Computed values

At the DFT (LDA) level, intermetallic Mn2AuAl (space group No. 123) (keeping the Mn2AuZn lattice) shows a magnetic moment of 0.0 μ_B/atom.